Simulation summary

Ce1 N5 Si3 (space group P2_12_12_1) was studied in DFT-r2SCAN, where its stiffness coefficient c44 equals 102 GPa, its stiffness coefficient c55 equals 98.5 GPa and its stiffness coefficient c66 equals 127 GPa.
Within r²SCAN+rVV10, Al2 Bi3 Rb3 (space group Cmcm) is found to have a hull distance of 0.0 meV per atom, an E_coh per atom of 2.60 eV atom⁻¹, a D_calc of 5.02 g/cc and an E_form (SOC) of -0.376 eV atom⁻¹.